Calculations on wurtzite-type GaN with lanthanum substituted on 8.33% of the cation sites ((0001) film, ε$_{xx}$ = ε$_{yy}$ = +2%, single SQS cell (Ga$_{44}$La$_{4}$N$_{48}$)) with r²SCAN+rVV10 (remark: not checked against measurements) yield a static dielectric constant in the c-plane, strain-clamped of 11.83 and an ε$_{zz}$ (static, z ∥ c) at constant strain of 12.69.
Calculations on ruthenium interstitial in amorphous MgSiO$_{3}$ (energetically preferred site of each cell, arithmetic mean over cells) with PBEsol on r²SCAN geometries (remark: not checked against measurements; a learned potential made the glass) yield a (3+/2+) defect level above the top of the valence band of 1.25 eV and a (2+/-) defect level above the top of the valence band of 2.03 eV.
With PBE0-D3(BJ), we obtain for the gas-phase reaction Bi(NHMe)3 → BiH(NHMe)2 + HN=CH2 (remark: not checked against measurements) an enthalpy of reaction at 298 K of 115.5 kJ/mol and a reaction entropy ΔS$_{r}$ (298 K, 1 bar) of 163 J/(mol K).
Calculations on gaseous CH3I (name: iodomethane) with binary-encounter-Bethe (BEB) theory on Hartree-Fock orbitals with an ωB97M-V threshold (remark: not checked against measurements) yield a peak total electron-impact ionisation cross-section of 8.67 Å² and a position of the maximum in the electron ionisation cross-section of 58 eV.
Calculations on the Ta cluster of 4 atoms on the hydroxylated α-Al$_{2}$O$_{3}$(0001) surface, with 15.3 bridging OH per nm² (before reaction with the surface) with rev-vdW-DF2 (remark: the same calculation in r2SCAN+rVV10 missed its lab check; rests on an intact structure that is metastable against reacting with the surface; the flat form isn't level) yield an energy of the heaped or upright form less the flat-lying form of -0.66 eV.
Calculations on the surface dissociation step AlClI* + * → AlI* + Cl* on Al/Sc-terminated Al$_{3}$Sc(111) with rev-vdW-DF2 yield a d(Al–Cl) at the transition state for the bond being cleaved of 3.12 angstrom, a magnitude of the TS imaginary frequency with the slab atoms held fixed of 66 cm-1, a net Bader charge of the adsorbate at the transition state of -0.77 e and a ZPE correction to the forward barrier of -0.01 eV.
Calculations on the Al vacancy next to B incorporated on the Al sublattice in AlN (q = -2, S = 1/2, approximately C1 symmetry) with PBEsol on HSE06 geometries yield a spin population summed over all Al atoms of 0.03 electrons, a spin population summed over all B atoms of -0.01 electrons and a spin population summed over all N atoms of 0.98 electrons.
With scalar-relativistic PBE0, we obtain for the isolated neutral P–In diatomic system (b = 0 trajectory on the lowest electronic state found, as a function of relative translational energy) (remark: not checked against measurements) a closest-approach distance at 1000 eV of 0.556 angstrom and a closest-approach distance at 3000 eV of 0.377 angstrom.
Calculations on the reaction O-SiMe3* + H2O → O-H* + SiMe3(OH) (inhibitor's displacement; following O-H* + SiMe3(NMe2) → O-SiMe3* + HNMe2; the grafted Si is bonded to one O of the surface) on α-cristobalite SiO2(101) with 4.9 single silanols per nm² (1.63 nm² cell) with ωB97M-V//r²SCAN+rVV10 with a CCSD(T) cluster correction (remark: not checked against measurements) yield an activation energy from the adsorbed state of 1.80 eV, an apparent barrier referenced to separated reactants of 1.18 eV and a barrier for the back reaction of the adsorbed products of 1.47 eV.
With ωB97M-V/SMD//B3LYP-D4, we obtain for the breaking of the silicon-silicon bond in SiH(OH)$_{2}$-SiH$_{3}$ (a molecular model of silicon) by the OH⁻ ion in water (3 extra explicit H2O, [etchant] = 1 M, associative pathway) (remark: this method missed its lab check) an electronic energy of the exit-channel complex relative to the separated-reactant asymptote of -189.7 kJ/mol.
With PBEsol ΔSCF on r²SCAN+rVV10 geometries, we obtain for a C atom (in CH3In; bonded to 3 H and In) of reacted InMe3 (split into CH3In (on Ge) and 2 × CH3 (on Si)) on Si$_{0.5}$Ge$_{0.5}$(100)-(2×1):H with one H per dimer atom (surface concentration Γ = 0.82 nm⁻²) (remark: not checked against measurements; one random arrangement of the alloy; other products may be lower) a C 1s core-level shift relative to C bonded to 3 H and In in gas-phase InMe3 of -1.10 eV.
With PBE0-D3(BJ)/SMD//B3LYP-D4 with 12 explicit outer waters, we obtain for the aqueous equilibrium [TiCl(H2O)5]²⁺ + Cl⁻ ⇌ [TiCl2(H2O)4]⁺ + H2O (remark: the same calculation in ωB97M-V/SMD missed its lab check; the method's mean absolute error on like measurements is 2.2 log units) a decadic logarithm of the complexation constant at 25 °C of -0.1.
Calculations on a Zn atom (bonded to 4 O; 3.65 Å from the defect) at an O vacancy (charge +2; the missing O was bonded to 3 In and 1 Ga; nearest metals Ga at 2.2 Å, In at 2.3 Å, In at 2.4 Å, In at 2.5 Å and Zn at 3.2 Å) in amorphous indium gallium zinc oxide with an atomic ratio of In:Ga:Zn = 3:1:2 with r2SCAN (remark: such values missed their lab check; a learned potential made the glass) yield a C_Q (e²qQ/h) of ⁶⁷Zn of 16.9 MHz and a quadrupolar asymmetry parameter η$_{Q}$ of 0.44.
With ωB97X-D3(BJ), we obtain for gaseous Ta(O)Me3⁻ (doublet, anion of: trimethyloxotantalum) a d(Ta–O) of 1.753 angstrom, a shortest distance from the central tantalum atom to a ligand carbon atom of 2.235 angstrom, a maximum centre-to-ligand Ta–C distance of 2.250 angstrom, a θ$_{min}$(C–Ta–C) of 86 °, a maximum bond angle θ(C-Ta-C) of 121 ° and a smallest ∠(C–Ta–O) of 107 °.
Calculations on formation of cyclo[CCCH(O)CHCHCH]* and H* from cyclo[CCHCH(O)CHCHCH]* on the Ir(211) facet with harmonic transition-state theory on rev-vdW-DF2 (remark: this method missed its lab check on barriers) yield a log10(k$_{f}$/s⁻¹) at 200 °C of 9.7, a log10(k$_{f}$/s⁻¹) at 300 °C of 10.3, a log10(k$_{f}$/s⁻¹) at 400 °C of 10.8 and a log10 k$_{b}$ (s⁻¹ per site, unit coverages) at 300 °C of 5.5.
Calculations on a substitutional Mn dopant in Si (charge 0, spin 3/2, about C3v symmetry, nucleus: Si with 4 Si at 2.33 to 2.36 Å, 3.85 Å from the atom with the most spin, mean of 3 alike) with r²SCAN on HSE06 geometries (remark: may be spin-contaminated; the isotropic part lacks core polarization) yield an A$_{iso}$(²⁹Si) of -3.24 MHz and a ²⁹Si anisotropic HFCC A$_{aniso}$ (A∥ = A$_{iso}$ + 2A_aniso) of -0.28 MHz.